Simulation summary

crystal & system & theory & remark & result \\
\hline
Si(110) covered with hydrogen except at the reacting site & band of the antisymmetric Si-H stretch of SiH2 bonded to Cl and Si (one mode per cell) at the reacting site after the step SiH2Cl2(g) → SiH2Cl* + Cl* (at two bonded surface atoms (bare Si and bare Si)), slab model with a cell area of 1.3 nm² & PBEsol & not checked against measurements; the product may have lower forms; rough, from few k-points & total in-plane IR intensity per cell (both components added) 120 km/mol \\
α-cristobalite SiO2(101) with 4.9 NH2 per nm² & band of the C-C stretch of CH3 bonded to C (mixed with the N-C stretch of CH3 bonded to N; 2 modes per cell) at the reacting site after the step N-H* + Hf(NEtMe)4 → N-Hf(NEtMe)3* + HNEtMe, 1.6 nm² cell & r²SCAN+rVV10 & not checked against measurements; one of several forms of this termination; the product may have lower forms & IR intensity per cell from the dynamic dipole normal to the surface 25 km/mol \\
hydroxylated α-Al2O3(0001) surface with 15.3 bridging OH groups per nm² & band of the bend of OH bonded to two Al and Hf (the 2nd highest in wavenumber of 3 such; one mode per cell) at the reacting site after the step O-H* + Hf(MeCp)2Me(OMe) → O-Hf(MeCp)2(OMe)* + CH4, slab model with a cell area of 1.4 nm² & r²SCAN+rVV10 & not checked against measurements; the product may have lower forms & IR intensity per cell from the dynamic dipole normal to the surface 34 km/mol \\
bare beta-Si3N4 (0001) & band of the rock of CH3 bonded to N (mixed with the rock of CH3 bonded to C; the 3rd highest in wavenumber of 3 such; 3 modes per cell) at the reacting site after the step Hf(NEtMe)4 → Hf(NEtMe)3* + NEtMe*, slab model with a cell area of 1.5 nm² & PBEsol & not checked against measurements; the product may have lower forms; rough, from few k-points & total in-plane IR intensity per cell (both components added) 8.4 km/mol \\
hydroxylated (-111)-oriented monoclinic HfO2 surface with 2.3 × 10¹⁴ terminal and 2.3 × 10¹⁴ bridging OH per cm² & band of the torsion of OH bonded to Hf (one mode per cell) at the reacting site before the step O-H* + HfBr4 → O-HfBr3* + HBr, slab model with a cell area of 1.3 nm² & PBEsol & not checked against measurements & IR intensity per cell from the dynamic dipole normal to the surface 39 km/mol \\